W₂Se₃Te (space group P3̄m1, No. 164), P3̄m1 ordered phase, 5% dissimilar pairs
functional: PET-OMat-S+D3(BJ) (machine-learned potential)
energy relative to the P-3m1 order with 20% unlike pairs: 0.884 meV/atom

W2SSe3 (space group P-6m2)
functional: PET-OMat-S (machine-learned potential)
remark: doubtful: it includes the strain energy of another functional's geometry
energy relative to the P-3m1 order with 20% unlike pairs: 3.000 meV/atom